Formula & Functional & Remark & Harmonic free energy of adsorption at 10 Pa (200 °C) [eV] & Harmonic free energy of adsorption at 10 Pa (300 °C) [eV] & Harmonic free energy of adsorption at 10 Pa (400 °C) [eV] \\
\hline
CH$_3$CH$_2$CH$_3$ adsorbed on Al/Cu-terminated θ-CuAl$_2$(101) & rev-vdW-DF2 & this method missed its lab check on binding energies & 0.78 & 0.99 & 1.19 \\